r2SCAN predicts that Sc2Pt2In3Ge in Cm has a bulk elastic modulus of 112 GPa.

r2SCAN gives MnAl6Si2 in P-62m a bulk elastic modulus of 92 GPa.

r2SCAN+rVV10 gives CaLaSbTe in R3m a bulk elastic modulus of 46 GPa.

r2SCAN gives La5Sn2Si in Pbam a bulk elastic modulus of 48 GPa.

r2SCAN gives La3Ti2O4N3 in I-4m2 a bulk elastic modulus of 185 GPa.

r2SCAN+rVV10 predicts that Sr₄SbAs₂ in I4̄2d has a bulk elastic modulus of 39 GPa.

r2SCAN gives sinhalite (MgAlBO₄) a bulk elastic modulus of 180 GPa.

r2SCAN gives Y₃RhGe₃ in C2/m a bulk elastic modulus of 95 GPa.

r2SCAN gives antiperovskite Ni₃InN a bulk elastic modulus of 203 GPa.

r2SCAN gives Zr₅Pt in Cmmm a bulk elastic modulus of 112 GPa.

r2SCAN gives antiperovskite Ce₃AlN a bulk elastic modulus of 47 GPa.

r2SCAN gives RhIrP in F4̄3m a bulk elastic modulus of 275 GPa.

r2SCAN+rVV10 gives NbTeSe in R3m a bulk elastic modulus of 41 GPa.

r2SCAN gives BiAl₂SbO₈ in Cmmm a bulk elastic modulus of 211 GPa.

r2SCAN+rVV10 predicts that tellurium hexafluoride in Pnma has a bulk elastic modulus of 14 GPa.

r2SCAN predicts that Pd₄Pt₂In in C2/m has a bulk elastic modulus of 194 GPa.

r2SCAN predicts that TaNiPd6 in I4/mmm has a bulk elastic modulus of 199 GPa.

r2SCAN gives YbAu in Pnma a bulk elastic modulus of 68 GPa.

r2SCAN gives PdCrO₄ in Cmmm a bulk elastic modulus of 249 GPa.

r2SCAN gives GdPtF₇ in P2₁/c a bulk elastic modulus of 53 GPa.

r2SCAN predicts that Sc₇Ir₂Se₂ in Imm2 has a bulk elastic modulus of 93 GPa.

r2SCAN predicts that rock-salt potassium fluoride has a bulk elastic modulus of 35 GPa. As measured, KF (Fm-3m) has a bulk modulus of 31.13 GPa (rock salt, 298 K, adiabatic, from single-crystal constants, ultrasonic pulse).

r2SCAN gives Fe₃Ga in Pm3̄n a bulk elastic modulus of 144 GPa.

r2SCAN predicts that MgCu4Zn in F-43m has a bulk elastic modulus of 115 GPa.